{"formula": "tetragonal ordered Cd0.5Zn0.5SiP2", "sg": "I-4", "case": "N(i)", "xc": "the study of a defect (r2SCAN, against HSE06's band edges)", "defect's formation energy in mid-gap, under the growth that favours it [eV]": 3.11, "interstitial's formation energy in mid-gap, from its element [eV]": 1.28}